Simulation summary

BaPbCa<sub>2</sub>SbBiS (I4mm) | HSE06 hybrid DFT (remark: doubtful: the cell and its end members may not have kept one structure) | energy of mixing from Ba2Ca2SbBiS and Pb2Ca2SbBiS in the I4mm structure -12.58 meV/atom